Simulation summary

| compound | symmetry | functional | result |
|---|---|---|---|
| HfAl | P4/mmm | r²SCAN | net spin moment 0.00 μ_B/atom |
| Ta2Ge | Pnma | r2SCAN+rVV10 | net spin moment 0.00 μ_B/atom |
| Ba4Au3Si20 | Pm-3n | r²SCAN | density 4.94 g/cm³; E_hull (compound itself excluded from the hull) -16 meV/atom; cohesion energy 4.46 eV per atom; density of states at the Fermi level 0.36 per eV per atom |
| KCu4S3 | P4/mmm | r²SCAN | net spin moment 0.00 μ_B/atom |